Calculated properties

Calculations on hcp Co [P6_3/mmc] (at 5 gigapascals) with r²SCAN yield a magnetic moment per atom of 1.72 μB/atom. In experiments on Co (P63/mmc) at ambient pressure, the saturation moment per atom is 1.72 μB (from saturation magnetisation).

With GGA-PBE, we obtain for Ni5Fe5Y2 [Amm2] (biaxial ε∥ = +2%, (001) plane) a magnetic moment per atom of 1.15 μB/atom.

With PBE+U, we obtain for CoInO2 [P4_12_12] a magnetic moment per atom of 0.00 μB/atom.

With r²SCAN, we obtain for VFeSbO6 [P4_2nm] a magnetic moment per atom of 0.44 μB/atom.

With GGA-PBE, we obtain for MnNbBaP2 [I-4m2] a magnetic moment per atom of 0.42 μB/atom.

Calculations on MoMnSr2O6 [Fm-3m] (at 2 gigapascals) with optB88-vdW (remark: doubtful) yield a magnetic moment per atom of 0.10 μB/atom.

Calculations on MnMg7As4 [P-42m] (same cell size and shape as Li7MnAs4) with GGA-PBE yield a magnetic moment per atom of 0.14 μB/atom.

Calculations on HfNi2 [Fd-3m] (on the lattice of HfZn2) with vdW-DF-cx yield a magnetic moment per atom of 0.00 μB/atom.

Calculations on Cs2CuF6 [Fm-3m] (-4.5% biaxial strain in the (001) plane, other dimensions held) with rSCAN yield a magnetic moment per atom of 0.11 μB/atom.

With GGA-PBEsol, we obtain for pyrite CoS2 a magnetic moment per atom of 0.27 μB/atom. As measured, CoS2 (Pa-3) has a saturation moment per atom of 0.28 μB (bulk, printed per Co atom).

With GGA-PBEsol, we obtain for V3NbO8 [Immm] a magnetic moment per atom of 0.33 μB/atom.

Calculations on VBaO2S [Pmm2] (uniaxial strain ε = +1.5% along [010]) with GGA-PBE yield a magnetic moment per atom of 0.20 μB/atom.